Relaxed structures from a DFT study of the reaction O-H* + BCl3 → O-BCl2* + HCl (first ligand exchange) on hydroxylated wurtzite ZnO(10-10), with 3.0 terminal OH, 3.0 bridging OH and 3.0 H2O per nm²

They can include metastable forms and reference structures, such as a clean host or a free molecule. Learned potentials proposed many of the starting structures, and made any amorphous part.

A slab (BCl2H31O80Zn64), relaxed in r2SCAN+rVV10 with the first 88 atoms held:
178
Lattice="12.9027 0 0 0 10.3924 0 0 0 30" pbc="T T F"
H 1.854 4.167 6.003
H 8.318 4.17 6.008
H 1.847 9.373 6
H 8.319 9.37 6.008
H 6.069 4.037 6.57
H 12.515 4.037 6.569
H 6.075 9.238 6.571
H 12.517 9.236 6.568
O 1.286 4.003 6.761
O 5.088 4.026 6.765
O 7.744 4.007 6.762
O 11.533 4.026 6.764
O 1.282 9.206 6.76
O 5.092 9.226 6.764
O 7.747 9.205 6.763
O 11.533 9.224 6.76
H 4.942 3.122 7.176
H 11.389 3.121 7.174
H 4.946 8.321 7.171
H 11.388 8.32 7.169
H 1.544 2.453 7.562
H 7.999 2.456 7.565
H 1.546 7.647 7.561
H 8.002 7.651 7.565
O 4.84 1.925 8.349
O 11.291 1.925 8.347
Zn 1.596 5.087 8.326
Zn 8.048 5.091 8.327
O 4.841 7.121 8.347
O 11.292 7.121 8.347
Zn 1.595 10.286 8.326
Zn 8.048 10.287 8.33
Zn 4.858 0.016 8.387
Zn 11.307 0.016 8.384
O 1.598 1.899 8.387
O 8.049 1.902 8.389
Zn 4.857 5.212 8.388
Zn 11.308 5.212 8.388
O 1.599 7.095 8.386
O 8.051 7.097 8.39
Zn 3.285 2.573 9.286
Zn 6.37 2.577 9.334
Zn 9.738 2.574 9.289
Zn 12.822 2.575 9.333
O 3.223 4.545 9.29
O 9.675 4.546 9.292
Zn 3.287 7.769 9.285
Zn 6.372 7.772 9.333
Zn 9.739 7.77 9.288
Zn 12.823 7.772 9.332
O 3.223 9.742 9.289
O 9.676 9.742 9.292
O 0.008 4.541 9.365
O 6.46 4.542 9.366
O 0.007 9.737 9.365
O 6.46 9.737 9.367
O 3.217 1.942 11.145
O 9.669 1.943 11.146
O 3.217 7.139 11.144
O 9.669 7.139 11.147
O 0 1.941 11.18
O 6.451 1.942 11.181
Zn 0.002 5.164 11.217
Zn 3.221 5.161 11.169
Zn 6.453 5.164 11.218
Zn 9.673 5.161 11.171
O 0 7.138 11.18
O 6.451 7.138 11.181
Zn 0.001 10.359 11.217
Zn 3.221 10.357 11.169
Zn 6.452 10.36 11.218
Zn 9.673 10.357 11.171
Zn 1.617 2.58 12.08
Zn 4.825 2.575 12.082
Zn 8.068 2.58 12.08
Zn 11.278 2.576 12.082
O 1.624 4.546 12.136
O 4.824 4.545 12.131
O 8.075 4.546 12.136
O 11.277 4.545 12.132
Zn 1.617 7.776 12.079
Zn 4.826 7.771 12.081
Zn 8.068 7.777 12.08
Zn 11.279 7.772 12.082
O 1.623 9.742 12.136
O 4.824 9.74 12.131
O 8.075 9.743 12.136
O 11.276 9.74 12.132
O 8.047 1.967 13.941
O 11.291 1.951 13.945
Zn 8.06 0.001 13.972
O 1.617 1.964 13.961
O 4.822 1.96 13.968
Zn 1.62 5.188 13.993
Zn 4.82 5.183 13.988
Zn 8.059 5.198 13.986
Zn 11.297 5.191 13.983
O 1.608 7.158 13.957
O 4.825 7.157 13.958
O 8.053 7.161 13.952
O 11.303 7.16 13.958
Zn 1.62 10.384 13.991
Zn 4.818 10.376 13.991
Zn 11.307 10.369 13.987
Zn 3.217 2.565 14.931
Zn 6.448 2.6 14.885
Zn 9.666 2.597 14.85
Zn 12.896 2.591 14.876
O 3.217 4.54 14.937
O 0.008 4.566 14.931
O 6.446 4.573 14.916
O 9.675 4.565 14.895
Zn 0.004 7.76 14.935
Zn 3.214 7.788 14.9
Zn 6.444 7.768 14.907
Zn 9.675 7.776 14.885
O 0.022 9.739 14.926
O 6.452 9.744 14.88
O 9.669 9.746 14.862
O 3.211 9.768 14.962
Zn 6.435 0.004 16.714
Zn 9.725 0.004 16.695
O 12.877 1.934 16.731
O 6.468 1.974 16.746
O 9.644 1.965 16.688
Zn 9.751 5.204 16.744
O 9.675 7.163 16.732
O 3.203 1.935 16.823
Zn 3.289 5.206 16.78
Zn 6.385 5.201 16.778
Zn 12.839 5.194 16.798
O 0.002 7.164 16.82
O 3.215 7.173 16.751
O 6.445 7.168 16.785
Zn 3.283 10.347 16.837
Zn 12.848 10.347 16.783
Zn 11.248 2.621 17.633
O 11.248 9.748 17.647
Zn 1.564 2.483 17.697
Zn 4.858 2.645 17.68
O 1.611 4.465 17.718
O 4.837 4.542 17.73
O 8.067 4.518 17.681
O 11.283 4.523 17.711
Zn 4.832 7.846 17.734
O 8.075 9.715 17.67
O 4.904 9.756 17.684
Zn 8.074 2.515 17.752
Zn 1.62 7.673 17.819
Zn 8.077 7.712 17.752
Zn 11.277 7.844 17.767
O 1.613 9.729 17.856
H 1.668 5.04 18.543
H 8.107 5.077 18.504
H 8.145 10.287 18.484
H 5.04 0.479 18.77
H 11.192 0.52 18.846
H 4.768 5.747 18.924
H 11.14 5.707 18.91
O 5.109 1.388 19.249
B 1.475 10.171 19.223
O 1.199 1.228 19.291
O 8.443 1.421 19.294
O 11.09 1.43 19.268
O 1.968 6.489 19.306
O 4.617 6.648 19.332
O 8.334 6.609 19.31
O 10.98 6.604 19.322
H 10.117 1.46 19.508
H 3.631 6.644 19.519
H 9.996 6.615 19.506
H 0.369 1.399 19.761
H 4.414 1.32 19.92
H 7.828 1.53 20.025
H 1.456 6.741 20.081
H 7.759 6.776 20.062
Cl 0.096 9.204 20.097
Cl 3.03 9.782 20.238

A slab (BCl2H31O80Zn64), relaxed in r2SCAN+rVV10 with the first 88 atoms held:
178
Lattice="12.9027 0 0 0 10.3924 0 0 0 30" pbc="T T F"
H 1.854 4.167 6.003
H 8.318 4.17 6.008
H 1.847 9.373 6
H 8.319 9.37 6.008
H 6.069 4.037 6.57
H 12.515 4.037 6.569
H 6.075 9.238 6.571
H 12.517 9.236 6.568
O 1.286 4.003 6.761
O 5.088 4.026 6.765
O 7.744 4.007 6.762
O 11.533 4.026 6.764
O 1.282 9.206 6.76
O 5.092 9.226 6.764
O 7.747 9.205 6.763
O 11.533 9.224 6.76
H 4.942 3.122 7.176
H 11.389 3.121 7.174
H 4.946 8.321 7.171
H 11.388 8.32 7.169
H 1.544 2.453 7.562
H 7.999 2.456 7.565
H 1.546 7.647 7.561
H 8.002 7.651 7.565
O 4.84 1.925 8.349
O 11.291 1.925 8.347
Zn 1.596 5.087 8.326
Zn 8.048 5.091 8.327
O 4.841 7.121 8.347
O 11.292 7.121 8.347
Zn 1.595 10.286 8.326
Zn 8.048 10.287 8.33
Zn 4.858 0.016 8.387
Zn 11.307 0.016 8.384
O 1.598 1.899 8.387
O 8.049 1.902 8.389
Zn 4.857 5.212 8.388
Zn 11.308 5.212 8.388
O 1.599 7.095 8.386
O 8.051 7.097 8.39
Zn 3.285 2.573 9.286
Zn 6.37 2.577 9.334
Zn 9.738 2.574 9.289
Zn 12.822 2.575 9.333
O 3.223 4.545 9.29
O 9.675 4.546 9.292
Zn 3.287 7.769 9.285
Zn 6.372 7.772 9.333
Zn 9.739 7.77 9.288
Zn 12.823 7.772 9.332
O 3.223 9.742 9.289
O 9.676 9.742 9.292
O 0.008 4.541 9.365
O 6.46 4.542 9.366
O 0.007 9.737 9.365
O 6.46 9.737 9.367
O 3.217 1.942 11.145
O 9.669 1.943 11.146
O 3.217 7.139 11.144
O 9.669 7.139 11.147
O 0 1.941 11.18
O 6.451 1.942 11.181
Zn 0.002 5.164 11.217
Zn 3.221 5.161 11.169
Zn 6.453 5.164 11.218
Zn 9.673 5.161 11.171
O 0 7.138 11.18
O 6.451 7.138 11.181
Zn 0.001 10.359 11.217
Zn 3.221 10.357 11.169
Zn 6.452 10.36 11.218
Zn 9.673 10.357 11.171
Zn 1.617 2.58 12.08
Zn 4.825 2.575 12.082
Zn 8.068 2.58 12.08
Zn 11.278 2.576 12.082
O 1.624 4.546 12.136
O 4.824 4.545 12.131
O 8.075 4.546 12.136
O 11.277 4.545 12.132
Zn 1.617 7.776 12.079
Zn 4.826 7.771 12.081
Zn 8.068 7.777 12.08
Zn 11.279 7.772 12.082
O 1.623 9.742 12.136
O 4.824 9.74 12.131
O 8.075 9.743 12.136
O 11.276 9.74 12.132
Zn 8.055 0.001 13.976
O 11.302 1.946 13.958
O 1.605 1.959 13.956
O 4.846 1.962 13.952
O 8.047 1.967 13.951
Zn 1.595 5.19 13.986
Zn 4.835 5.195 13.979
Zn 8.072 5.203 13.982
Zn 11.301 5.184 13.987
O 1.591 7.16 13.955
O 4.833 7.167 13.961
O 8.047 7.17 13.955
O 11.299 7.158 13.961
Zn 1.603 10.382 13.988
Zn 4.825 10.386 13.979
Zn 11.305 10.361 14.002
Zn -0.001 2.555 14.931
Zn 3.225 2.6 14.865
Zn 6.45 2.612 14.894
Zn 9.676 2.576 14.87
O 0.004 4.533 14.925
O 9.674 4.547 14.886
O 3.217 4.569 14.897
O 6.456 4.584 14.912
Zn 3.204 7.765 14.887
Zn 6.447 7.777 14.914
Zn 9.675 7.789 14.886
Zn 12.898 7.778 14.943
O 3.22 9.743 14.925
O 6.439 9.757 14.917
O 9.656 9.758 14.881
O 0.024 9.756 14.956
Zn 3.185 0.009 16.738
Zn 9.743 0.003 16.74
Zn 6.474 0.061 16.722
O 3.246 1.951 16.704
O 9.658 1.965 16.725
Zn 3.271 5.192 16.748
Zn 9.751 5.179 16.732
O 9.638 7.133 16.716
O 3.196 7.175 16.749
O 0.006 1.917 16.818
O 6.462 1.999 16.768
Zn 6.396 5.212 16.768
Zn 12.852 5.172 16.788
O 0.013 7.139 16.806
O 6.423 7.197 16.804
Zn 12.826 10.328 16.86
O 11.234 9.664 17.62
Zn 1.638 2.472 17.719
Zn 11.273 2.611 17.693
Zn 4.836 2.656 17.727
O 1.626 4.447 17.685
O 8.062 4.531 17.689
O 11.286 4.525 17.692
O 4.837 4.567 17.688
Zn 4.791 7.742 17.749
Zn 11.26 7.788 17.725
O 4.864 9.737 17.669
O 8.047 9.713 17.697
Zn 8.078 2.538 17.757
Zn 1.603 7.677 17.838
Zn 8.079 7.707 17.764
O 1.642 9.716 17.845
H 1.659 5.03 18.515
H 8.113 5.103 18.508
H 4.799 10.212 18.531
H 8.119 10.276 18.515
H 4.727 5.664 18.895
H 11.166 5.673 18.881
O 2.057 1.257 19.249
B 1.742 10.246 19.208
O 8.373 1.413 19.302
O 4.555 1.563 19.289
O 1.885 6.42 19.279
O 4.583 6.558 19.343
O 8.337 6.599 19.317
O 11.023 6.574 19.305
H 3.079 1.394 19.399
H 9.98 1.568 19.54
O 10.958 1.798 19.488
H 3.601 6.566 19.534
H 10.052 6.593 19.52
H 11.463 0.973 19.617
H 7.859 1.591 20.092
H 4.92 1.836 20.133
H 1.387 6.634 20.073
H 7.765 6.759 20.072
Cl 0.136 9.868 20.141
Cl 3.095 9.274 20.158

A slab (BCl2H31O80Zn64), relaxed in r2SCAN+rVV10 with the first 88 atoms held:
178
Lattice="12.9027 0 0 0 10.3924 0 0 0 30" pbc="T T F"
H 1.854 4.167 6.003
H 8.318 4.17 6.008
H 1.847 9.373 6
H 8.319 9.37 6.009
H 6.069 4.037 6.57
H 12.515 4.037 6.569
H 6.075 9.238 6.571
H 12.516 9.236 6.568
O 1.286 4.004 6.761
O 5.088 4.026 6.765
O 7.744 4.007 6.762
O 11.533 4.026 6.764
O 1.282 9.206 6.76
O 5.092 9.226 6.764
O 7.748 9.205 6.763
O 11.533 9.224 6.76
H 4.942 3.122 7.176
H 11.389 3.121 7.174
H 4.946 8.321 7.171
H 11.388 8.32 7.169
H 1.544 2.453 7.562
H 7.999 2.456 7.565
H 1.546 7.647 7.561
H 8.002 7.651 7.565
O 4.84 1.925 8.349
O 11.291 1.925 8.347
Zn 1.596 5.087 8.326
Zn 8.048 5.091 8.327
O 4.842 7.121 8.347
O 11.292 7.121 8.347
Zn 1.596 10.286 8.326
Zn 8.048 10.287 8.33
Zn 4.858 0.016 8.388
Zn 11.308 0.016 8.384
O 1.598 1.9 8.387
O 8.049 1.902 8.39
Zn 4.858 5.212 8.388
Zn 11.308 5.212 8.388
O 1.599 7.095 8.386
O 8.051 7.097 8.39
Zn 3.285 2.573 9.286
Zn 6.37 2.577 9.334
Zn 9.738 2.574 9.288
Zn 12.822 2.575 9.333
O 3.223 4.545 9.29
O 9.675 4.546 9.292
Zn 3.287 7.769 9.285
Zn 6.372 7.772 9.333
Zn 9.739 7.77 9.288
Zn 12.823 7.772 9.332
O 3.223 9.742 9.289
O 9.676 9.742 9.292
O 0.008 4.541 9.365
O 6.46 4.542 9.366
O 0.007 9.737 9.365
O 6.46 9.737 9.367
O 3.217 1.942 11.145
O 9.669 1.943 11.146
O 3.217 7.139 11.144
O 9.669 7.139 11.147
O 0 1.941 11.18
O 6.451 1.942 11.182
Zn 0.002 5.164 11.217
Zn 3.221 5.161 11.169
Zn 6.453 5.164 11.218
Zn 9.673 5.161 11.171
O 0 7.138 11.18
O 6.451 7.138 11.181
Zn 0.001 10.359 11.217
Zn 3.221 10.357 11.169
Zn 6.452 10.36 11.218
Zn 9.673 10.357 11.171
Zn 1.617 2.58 12.08
Zn 4.825 2.576 12.082
Zn 8.068 2.58 12.08
Zn 11.278 2.576 12.082
O 1.624 4.546 12.136
O 4.824 4.545 12.131
O 8.075 4.546 12.136
O 11.277 4.545 12.132
Zn 1.617 7.776 12.079
Zn 4.826 7.771 12.081
Zn 8.068 7.777 12.08
Zn 11.279 7.772 12.082
O 1.624 9.742 12.136
O 4.824 9.74 12.131
O 8.075 9.743 12.136
O 11.276 9.74 12.132
O 1.591 1.963 13.952
O 4.849 1.959 13.953
O 8.047 1.964 13.953
O 11.289 1.961 13.955
Zn 1.602 5.191 13.987
Zn 4.848 5.181 13.984
Zn 8.061 5.19 13.989
Zn 11.29 5.182 13.988
O 1.591 7.16 13.954
O 4.853 7.153 13.953
O 8.05 7.16 13.954
O 11.296 7.156 13.964
Zn 1.602 10.385 13.99
Zn 4.847 10.38 13.982
Zn 8.058 10.388 13.99
Zn 11.288 10.38 13.984
Zn 3.225 7.78 14.848
Zn 3.22 2.582 14.861
Zn 6.449 2.579 14.926
Zn 9.664 2.583 14.881
Zn 12.893 2.593 14.909
O 0.002 4.572 14.945
O 3.219 4.554 14.886
O 6.457 4.557 14.929
O 9.673 4.556 14.907
Zn 6.453 7.778 14.925
Zn 9.666 7.781 14.881
Zn 12.896 7.767 14.93
O 3.223 9.749 14.89
O 12.899 9.742 14.922
O 6.455 9.755 14.932
O 9.671 9.754 14.905
Zn 3.323 0.007 16.731
O 3.23 1.964 16.705
O 9.651 1.961 16.727
Zn 3.294 5.169 16.732
O 3.214 7.135 16.694
O 9.66 7.155 16.727
Zn 12.809 0.001 16.772
O 6.442 1.966 16.801
O 12.873 1.968 16.778
Zn 6.395 5.191 16.788
Zn 9.745 5.19 16.756
Zn 12.829 5.182 16.816
O 0.021 7.16 16.838
O 6.441 7.163 16.802
Zn 6.384 10.386 16.795
Zn 9.74 10.389 16.754
O 1.614 9.763 17.643
Zn 1.619 2.453 17.72
Zn 4.814 2.635 17.727
Zn 11.253 2.633 17.712
O 1.619 4.479 17.669
O 4.833 4.544 17.712
O 8.069 4.514 17.701
O 11.275 4.541 17.743
Zn 1.666 7.772 17.66
Zn 4.805 7.825 17.708
Zn 11.256 7.827 17.716
O 4.83 9.725 17.725
O 8.067 9.709 17.7
O 11.276 9.732 17.728
Zn 8.065 2.508 17.775
Zn 8.069 7.705 17.774
H 8.119 5.072 18.525
H 1.672 10.302 18.484
H 8.118 10.267 18.524
H 1.755 4.722 18.613
H 4.624 5.651 18.821
H 4.725 0.541 18.936
H 11.177 0.542 18.922
H 11.175 5.745 18.941
O 4.461 6.569 19.23
O 1.922 1.396 19.298
O 4.579 1.449 19.325
O 8.377 1.413 19.326
O 11.026 1.446 19.324
O 8.38 6.615 19.328
O 11.025 6.652 19.333
H 3.599 1.463 19.525
H 10.044 1.452 19.521
H 10.041 6.66 19.528
O 2.213 7.372 19.545
H 1.389 1.602 20.071
H 7.818 1.571 20.092
B 3.36 6.637 20.141
H 7.82 6.773 20.093
H 1.64 7.69 20.251
Cl 2.757 4.841 20.506
Cl 3.804 7.468 21.729

A slab (BCl2H31O80Zn64), relaxed in r2SCAN+rVV10 with the first 88 atoms held:
178
Lattice="12.9027 0 0 0 10.3924 0 0 0 30" pbc="T T F"
H 1.854 4.167 6.003
H 8.318 4.17 6.008
H 1.847 9.373 6
H 8.319 9.37 6.008
H 6.069 4.037 6.57
H 12.515 4.037 6.569
H 6.075 9.238 6.571
H 12.517 9.236 6.568
O 1.286 4.003 6.761
O 5.088 4.026 6.765
O 7.744 4.007 6.762
O 11.533 4.026 6.764
O 1.282 9.206 6.76
O 5.092 9.226 6.764
O 7.747 9.205 6.763
O 11.533 9.224 6.76
H 4.942 3.122 7.176
H 11.389 3.121 7.174
H 4.946 8.321 7.171
H 11.388 8.32 7.169
H 1.544 2.453 7.562
H 7.999 2.456 7.565
H 1.546 7.647 7.561
H 8.002 7.651 7.565
O 4.84 1.925 8.349
O 11.291 1.925 8.347
Zn 1.596 5.087 8.326
Zn 8.048 5.091 8.327
O 4.841 7.121 8.347
O 11.292 7.121 8.347
Zn 1.595 10.286 8.326
Zn 8.048 10.287 8.33
Zn 4.858 0.016 8.387
Zn 11.307 0.016 8.384
O 1.598 1.899 8.387
O 8.049 1.902 8.389
Zn 4.857 5.212 8.388
Zn 11.308 5.212 8.388
O 1.599 7.095 8.386
O 8.051 7.097 8.39
Zn 3.285 2.573 9.286
Zn 6.37 2.577 9.334
Zn 9.738 2.574 9.289
Zn 12.822 2.575 9.333
O 3.223 4.545 9.29
O 9.675 4.546 9.292
Zn 3.287 7.769 9.285
Zn 6.372 7.772 9.333
Zn 9.739 7.77 9.288
Zn 12.823 7.772 9.332
O 3.223 9.742 9.289
O 9.676 9.742 9.292
O 0.008 4.541 9.365
O 6.46 4.542 9.366
O 0.007 9.737 9.365
O 6.46 9.737 9.367
O 3.217 1.942 11.145
O 9.669 1.943 11.146
O 3.217 7.139 11.144
O 9.669 7.139 11.147
O 0 1.941 11.18
O 6.451 1.942 11.181
Zn 0.002 5.164 11.217
Zn 3.221 5.161 11.169
Zn 6.453 5.164 11.218
Zn 9.673 5.161 11.171
O 0 7.138 11.18
O 6.451 7.138 11.181
Zn 0.001 10.359 11.217
Zn 3.221 10.357 11.169
Zn 6.452 10.36 11.218
Zn 9.673 10.357 11.171
Zn 1.617 2.58 12.08
Zn 4.825 2.575 12.082
Zn 8.068 2.58 12.08
Zn 11.278 2.576 12.082
O 1.624 4.546 12.136
O 4.824 4.545 12.131
O 8.075 4.546 12.136
O 11.277 4.545 12.132
Zn 1.617 7.776 12.079
Zn 4.826 7.771 12.081
Zn 8.068 7.777 12.08
Zn 11.279 7.772 12.082
O 1.623 9.742 12.136
O 4.824 9.74 12.131
O 8.075 9.743 12.136
O 11.276 9.74 12.132
O 1.595 1.963 13.951
O 4.841 1.963 13.958
O 8.052 1.967 13.953
O 11.292 1.957 13.957
Zn 1.602 5.188 13.986
Zn 4.84 5.195 13.977
Zn 8.064 5.191 13.986
Zn 11.289 5.179 13.99
O 1.609 7.156 13.953
O 4.847 7.164 13.959
O 8.048 7.158 13.952
O 11.293 7.152 13.953
Zn 1.6 10.387 13.987
Zn 4.839 10.382 13.983
Zn 8.069 10.39 13.987
Zn 11.293 10.376 13.987
Zn 3.21 2.579 14.873
Zn 6.452 2.573 14.91
Zn 9.673 2.584 14.885
Zn 12.897 2.575 14.926
O 0.002 4.551 14.921
O 3.231 4.555 14.903
O 6.445 4.554 14.931
O 9.665 4.557 14.912
Zn -0.001 7.767 14.917
Zn 3.22 7.789 14.882
Zn 6.455 7.795 14.913
Zn 9.671 7.773 14.884
O 0.003 9.746 14.925
O 9.673 9.747 14.902
O 3.217 9.759 14.897
O 6.457 9.77 14.924
O 9.653 1.948 16.725
O 3.199 1.968 16.726
Zn 3.176 5.226 16.719
Zn 6.464 5.239 16.744
O 3.232 7.168 16.734
O 9.657 7.153 16.728
Zn 3.274 10.383 16.746
O -0.001 1.942 16.793
O 6.448 1.979 16.798
Zn 9.763 5.194 16.766
Zn 12.84 5.166 16.797
O 0.003 7.144 16.779
O 6.461 7.18 16.791
Zn 6.395 10.379 16.79
Zn 9.755 10.375 16.752
Zn 12.839 10.365 16.791
Zn 4.807 2.513 17.699
Zn 11.268 2.608 17.705
O 1.616 4.508 17.697
O 4.827 4.509 17.689
O 8.054 4.511 17.71
O 11.284 4.511 17.72
Zn 11.285 7.808 17.711
Zn 4.816 7.851 17.725
O 1.621 9.683 17.703
O 8.071 9.714 17.699
O 11.285 9.718 17.724
O 4.824 9.76 17.708
Zn 1.601 2.536 17.784
Zn 8.084 2.505 17.779
Zn 1.613 7.685 17.797
Zn 8.084 7.719 17.795
H 4.796 5.042 18.52
H 8.124 5.068 18.537
H 1.635 5.219 18.517
H 1.669 10.25 18.522
H 8.115 10.269 18.526
H 11.182 0.515 18.914
H 4.727 0.522 18.973
H 11.249 5.745 18.969
O 1.652 6.423 19.236
O 1.937 1.402 19.31
O 8.369 1.408 19.329
O 11.035 1.421 19.319
O 4.766 6.649 19.283
O 8.427 6.578 19.307
O 11.049 6.65 19.325
O 4.561 1.432 19.357
H 3.567 1.436 19.526
H 10.057 1.432 19.523
H 10.054 6.623 19.47
H 2.474 6.474 19.736
H 1.392 1.559 20.086
H 7.814 1.571 20.097
H 8.025 6.816 20.148
B 5.429 6.868 20.384
Cl 6.082 8.495 20.799
Cl 5.772 5.569 21.556
